Simulation summary

A (001)-oriented surface of RhAg2F5 (space group Cmcm, orthorhombic) (outermost layer AgF2, subsurface RhF) was studied in r²SCAN, where its tensile surface stress averaged over directions equals 0.6 N/m.

A (100)-oriented surface of Ba3Si4 (space group P42/mnm, tetragonal) (outermost layer Si, subsurface 3 Si, Ba and 4 Ba) was studied in r²SCAN, where its tensile surface stress averaged over directions equals 0.5 N/m.

Within r²SCAN, a (100)-oriented surface of Ir6MnW (space group P4/mmm, tetragonal) (outermost layer half a plane of MnIr, subsurface 2 Ir) is found to have a tensile surface stress averaged over directions of 3.0 N/m.

A (110)-oriented surface of SnMgAg2S4 (space group I-4, tetragonal) (outermost layer half a plane of AgMg, subsurface S) was studied in r²SCAN, where its tensile surface stress averaged over directions equals 0.4 N/m.

A (110)-oriented surface of Mn8La21C12Sb7 (space group Fm-3m, cubic) (outermost layer 2 Sb, subsurface 2 La and 4 La) was studied in r²SCAN, where its tensile surface stress averaged over directions equals 0.8 N/m.

The (001) surface of Sc3Pt2Ga4 (space group C2/m) (ending in Ga over Sc) was studied in r²SCAN, where its tensile surface stress averaged over directions equals 1.5 N/m.

Within r²SCAN, a (010)-oriented surface of TiAsSe (space group Immm, orthorhombic) (outermost layer half a plane of As, subsurface TiSe) is found to have a tensile surface stress averaged over directions of 0.7 N/m.

A (100)-oriented surface of IrRhHfMg (space group F-43m, cubic) (outermost layer half a plane of RhIr, subsurface MgHf) was studied in r²SCAN, where its tensile surface stress averaged over directions equals 1.0 N/m.

A (110)-oriented surface of OsPuB4 (space group Cmmm, orthorhombic) (outermost layer 2 B, subsurface Pu) was studied in r²SCAN, where its tensile surface stress averaged over directions equals 1.6 N/m.

A (001)-oriented surface of Ni5Co (space group C2/m, monoclinic) (outermost layer half a plane of Ni, subsurface Ni, Ni and Co) was studied in r²SCAN, where its tensile surface stress averaged over directions equals 2.1 N/m.

A (001)-oriented surface of Sn3In3Mg2 (space group Pmmm, orthorhombic) (outermost layer half a plane of Sn, subsurface MgIn) was studied in r²SCAN, where its tensile surface stress averaged over directions equals 1.4 N/m.

A (001)-oriented surface of HgCs (space group P-1, triclinic) (outermost layer Hg, subsurface Cs) was studied in r²SCAN, where its tensile surface stress averaged over directions equals 0.1 N/m.

A (31-1)-oriented surface of Mo2Ta2C3 (space group C2/m, monoclinic) (outermost layer Mo, subsurface Ta2C3) was studied in r²SCAN, where its tensile surface stress averaged over directions equals 4.2 N/m.

A (10-10)-oriented surface of C14 Cr2Ta (outermost layer half a plane of Cr, subsurface 2 Cr and Ta2Cr) was studied in r²SCAN, where its tensile surface stress averaged over directions equals 2.5 N/m.

A (010)-oriented surface of Ga2PdSc (space group Cmcm, orthorhombic) (outermost layer Sc, subsurface 2 Ga) was studied in r²SCAN, where its tensile surface stress averaged over directions equals 0.6 N/m.

Within r²SCAN, a (010)-oriented surface of AuPdF4 (space group C2/c, monoclinic) (outermost layer half a plane of Au, subsurface 2 F) is found to have a tensile surface stress averaged over directions of -0.6 N/m.